First-principles data

AuCuS (Cmme)
functional: HSEsol
net spin moment: 0.0 μ_B/atom

Sn2Sb2Te4S (P-3m1)
functional: HSE06 with spin-orbit coupling
bandgap calculated using HSE06 with SOC: 0.15 eV
E_inv (HSE06, negative for inverted bands): -0.15 eV

BiBa2H (P4/nmm)
functional: Boltzmann equation in r2SCAN
fraction of the phonon thermal conductivity carried by interband tunneling at 300 K (r2SCAN BTE): 3.67 %
anisotropy factor κ_lat(max)/κ_lat(min) at T = 300 K from the BTE with the r2SCAN meta-GGA: 1.43
minimum over directions of the lattice thermal conductivity κ_l at 300 K from r2SCAN Boltzmann transport: 1.36 W/m·K
mean phonon Γ/ω at 300 K (r2SCAN BTE): 3.65 %
Tr(κ_L)/3 (r2SCAN, T = 300 K): 1.75 W/m·K

Co7Mn (Fm-3m)
functional: r²SCAN
average volume per atom: 11 Å³ per atom

cubic barium metastannate, temperature: 300, mass of: Ba, mass: 34.3
functional: Boltzmann equation in the hybrid HSE06, with Ba's mass set to 34.3
average lattice thermal conductivity at 300 K from the Boltzmann transport equation (HSE06, mass of one element changed): 10.71 W/m·K
κ_L along the highest-κ_L direction with one element's mass modified (BTE, HSE06, 300 K): 10.71 W/m·K
lowest directional κ_L at 300 K from the HSE06 phonon Boltzmann transport equation with one element's mass modified: 10.71 W/m·K
lattice thermal conductivity anisotropy ratio κ_max/κ_min at 300 K (BTE, HSE06, one element's mass changed): 1.00
mean lattice thermal conductivity κ_l at 300 K from HSE06 Boltzmann transport, with all elements monoisotopic and one assigned a different mass: 10.88 W/m·K
mean relative phonon linewidth at 300 K (BTE, HSE06, one element's mass changed): 2.08 %

Ag2BeSnTe4 (I-42m)
functional: Boltzmann equation in r2SCAN
remark: without scattering by electrons
anisotropy factor κ_lat(max)/κ_lat(min) at T = 300 K from the BTE with the r2SCAN meta-GGA: 1.37
minimum over directions of the lattice thermal conductivity κ_l at 300 K from r2SCAN Boltzmann transport: 1.73 W/m·K
Tr(κ_L)/3 (r2SCAN, T = 300 K): 2.16 W/m·K

InCu3Te4 (P3m1)
functional: r²SCAN
ρ_calc: 6.10 g/cm^3
E_compound − E_competing phases: 102 meV per atom
cohesion energy: 3.02 eV per atom
D(E_F): 0.26 per eV per atom

Zr8C3O2 (C2/m)
functional: isotropic Eliashberg theory in r2SCAN
isotropic Eliashberg T_c (r2SCAN): 2.1 K

AlFeSi (I4mm), (110) slab
functional: r²SCAN
surface energy σ: 1.3 J/m²

Gd3ScO6 (Cmc21)
functional: r2SCAN+rVV10
remark: the magnetic order is undecided
net spin moment: 0.0 μ_B/atom

InHoO3 (P6_3cm)
functional: r2SCAN+rVV10
largest longitudinal-mode acousto-optic figure of merit: 0.78 10⁻¹⁵ s³/kg
max. Brillouin FOM (n⁷p²/ρv): 9.0 10⁻⁹ m² s/kg
pressure dependence of the mean index of refraction d⟨n⟩/dP: -1.17 10⁻³ per GPa
largest stress-optical coefficient: 3.57 per TPa

ZnMg2As2 (P3m1)
functional: HSE
net spin moment: 0.0 μ_B/atom

RePd3 (P-6m2)
functional: r2SCAN+rVV10
average volume per atom: 15 Å³ per atom

YZr2N3 (I4/mmm)
functional: r2SCAN, from the optical spectrum
intraband plasma energy ħω_p: 6.29 eV

Pd6Mg2P (Immm), (110) slab
functional: r²SCAN
surface energy σ: 1.4 J/m²

Mg2BaO3 (Immm)
functional: r²SCAN
r2SCAN-calculated ε_inf: 3.54

Tm3Sb (P4_2/n)
functional: r²SCAN
remark: 4f moments left out; the magnetic order is undecided
net spin moment: 0.2 μ_B/atom

gallium antimonate (Cmmm), temperature: 300, grain: 20, mass of: Ga, mass: 52.0
functional: Boltzmann equation in r2SCAN+U, with Ga's mass set to 52
average lattice thermal conductivity at 300 K (BTE, r2SCAN+U) with the atomic mass of one element changed: 34.49 W/m·K
lattice thermal conductivity along the most conductive direction at 300 K from the Boltzmann transport equation (r2SCAN+U, atomic mass of one element changed): 47.83 W/m·K
lowest directional κ_L at 300 K (r2SCAN+U, phonon BTE, one element's mass altered): 18.89 W/m·K
ratio of highest to lowest directional lattice thermal conductivity at 300 K from the Boltzmann transport equation with r2SCAN+U and a modified atomic mass for one element: 2.53
r2SCAN+U BTE mean phonon thermal conductivity κ_ph at 300 K with no isotope disorder and the mass of one element substituted: 34.88 W/m·K
average phonon linewidth-to-frequency ratio at 300 K from the r2SCAN+U Boltzmann transport equation with the mass of one element modified: 0.93 %

CrFeMgO4 (Imma)
functional: r²SCAN
net spin moment: 0.3 μ_B/atom

Ca2Sr2Sb2O (I4/mmm)
functional: perturbation theory (r2SCAN)
electronic contribution to the dielectric constant as entered in AMSET: 7.4

SnMgHo (I4/mmm)
functional: r²SCAN
average volume per atom: 25 Å³ per atom

GaCsS2-mC16
functional: r²SCAN
net spin moment: 0.0 μ_B/atom

HfTa3C2 (P-3m1), (10-13) surface
functional: r²SCAN
surface energy σ: 2.5 J/m²

NiNa2S2 (Cmc2_1)
functional: HSE06+D3
formation energy from the elements: -1.1 eV per atom

Sr2Pd4P3 (I-4m2)
functional: r²SCAN
defect-free London length λ_L calculated with r2SCAN, including the spin-orbit correction if any: 69 nm
clean-limit coherence length (r2SCAN, with any SOC correction): 2864 nm
electron–phonon coupling constant times mean square phonon energy (r2SCAN, including any spin–orbit correction): 163 meV²
logarithmic average phonon frequency ω_log in r2SCAN, including any spin-orbit correction: 15.1 meV
clean-limit depairing current density: 0.74 MA/cm²

SrTa6O16 (Cm)
functional: r2SCANh
net spin moment: 0.0 μ_B/atom

ZrGe (Cmcm), (111) surface
functional: r²SCAN
work function: 4.1 eV

Sr2CaSn2N2 (P21/m)
functional: r2SCAN with the coupling to phonons
electronic specific heat coefficient γ calculated with r2SCAN: 3.79 mJ/(mol K²)

MgNiGe2O6 (R3), temperature: 300, grain: 50
functional: Boltzmann equation in r2SCAN+U
mean phonon Γ/ω at 300 K (r2SCAN+U BTE): 1.20 %
relative contribution of phonon coherences to the lattice thermal conductivity at 300 K (BTE, r2SCAN+U): 1.85 %

η2-AlCu (C2/m), (20-1) slab
functional: r²SCAN
work function: 4.2 eV

WSn2O5 (P2_1/c)
functional: AMSET (on r2SCAN's bands)
electron mobility (μ_e) in the PD: 4.2 cm² V⁻¹ s⁻¹
μ_h (photodiode): 2.9 cm² V⁻¹ s⁻¹

chalcopyrite BeGeAs2, temperature: 300, grain: 20, mass of: Be, mass: 65.4
functional: Boltzmann equation in the hybrid HSE06, with Be's mass set to 65.4
average lattice thermal conductivity at 300 K from the Boltzmann transport equation (HSE06, mass of one element changed): 40.74 W/m·K
κ_L along the highest-κ_L direction with one element's mass modified (BTE, HSE06, 300 K): 41.06 W/m·K
lowest directional κ_L at 300 K from the HSE06 phonon Boltzmann transport equation with one element's mass modified: 40.09 W/m·K
lattice thermal conductivity anisotropy ratio κ_max/κ_min at 300 K (BTE, HSE06, one element's mass changed): 1.02
mean lattice thermal conductivity κ_l at 300 K from HSE06 Boltzmann transport, with all elements monoisotopic and one assigned a different mass: 41.85 W/m·K
mean relative phonon linewidth at 300 K (BTE, HSE06, one element's mass changed): 0.34 %